α-cristobalite SiO2(101) with 4.9 NH2 per nm², reaction N-H* + AlMe3 → N-AlMe2* + CH4 (first ligand exchange), 1.63 nm² cell
functional: rev-vdW-DF2//r2SCAN+rVV10
remark: r2SCAN+rVV10 missed its lab check on barriers; the surface is metastable, as it has a lower form
E(TS) − E(adsorbed reactants): 1.17 eV
ΔE‡ relative to separated reactants: -0.24 eV
activation barrier for the reverse reaction, starting from the adsorbed products: 1.39 eV